Calculations on the reaction SiH* → H* + Si* on Si-terminated TaSi2(10-12) with rev-vdW-DF2 (remark: this method missed its lab check) yield a forward barrier Ea,fwd, referenced to the adsorbed reactant of 0.59 eV.
With rev-vdW-DF2, we obtain for the reaction Al(hfac)(CH3)2* → Al(CH3)2* + hfac* on Ru(0001) (hfac: hexafluoroacetylacetonate) (remark: this method missed its lab check; only an estimate, as no saddle converged; further bonds break past the saddle) a forward barrier Ea,fwd, referenced to the adsorbed reactant of 0.83 eV and a saddle-point energy with respect to the gaseous reactant of -1.91 eV.